CdHg2S2Se (space group #160), (0001) biaxial strain, ε = -0.75%; HSE12s; theoretical VBM–CBM gap: 0.73 eV
silver gallium sulfide (AgGaS2) (space group #166); DFT-r2SCAN; theoretical min. direct gap: 0.511 eV; vs measured: AgGaS2 (I-42d): band gap 2.6 eV
GePbC2 (space group #156), P = 4 GPa; DFT (LDA); atomic volume: 14.4 Å3/atom
LuNiGa5 (space group #123); DFT-PBEsol (remark: without LO-TO splitting); ω_max(Γ): 247 cm⁻¹
sulfur (S) (space group #12); GW (G0W0@HSE06); theoretical min. direct gap: 2.446 eV
RbIrSbO6 (space group P312), +5.4% shear strain between [11-20] and [0001]; DFT-PBEsol (remark: doubtful); energy relative to the unstrained structure: 1.685 meV/atom; shear stress component: 0.567 GPa
CsTaAs2O8 (space group #12), (010) biaxial strain, ε = +1%; LC-ωPBE; theoretical VBM–CBM gap: 10.86 eV
Ba6SiGeO2 (space group P4/mmm); SevenNet-l3i5 (machine-learned potential); B0: 39 GPa
C4H12Cl2CuN20 (space group #104); r2SCAN+D3(BJ); elastic stiffness c44: 10.42 GPa; maximum local spin moment: 0.691 Bohr magnetons; Poisson's ratio (Voigt–Reuss–Hill average): 0.285; polycrystalline longitudinal sound velocity: 4.219 km/s; transverse wave speed cT in a polycrystalline solid: 2.313 km/s; θD^el: 357.2 K
AuBSe2 (space group I-42d); DFT-r2SCAN; atomic volume: 19.0 Å3/atom
niobium dioxide (NbO2) (space group #141); PBEsol+DMFT; largest paramagnetic-state d-shell local moment at long times: 0.038 Bohr magnetons; maximum short-time (τ = 0) d-shell moment: 1.463 Bohr magnetons; quasiparticle mass renormalization: 1.104
ordered Si0.5Ge0.375Sn0.125 (space group #25), (010) biaxial strain, ε = +3%; B3LYP; theoretical VBM–CBM gap: 1.33 eV
BaSn2O3 (space group #15), P = 2 GPa; DFT-HSE06; theoretical VBM–CBM gap: 1.68 eV
Ni5Cu7 (space group #156), (0001) biaxial strain, ε = -1.2%; DFT-r2SCAN (remark: doubtful: the run may have ended in a false, metastable or unconverged electronic or spin state); spin polarisation near the Fermi level: -40.10 %
BeGa2Te4 (space group #82); RS-DDH; theoretical VBM–CBM gap: 1.49 eV
HfZrVN2 (space group Cm), on the lattice of HfZrTiN2; DFT-r2SCAN; average nearest-neighbor distance: 2.107 Å; mean bond length between the V site and its 3 nearest neighbours: 2.038 Å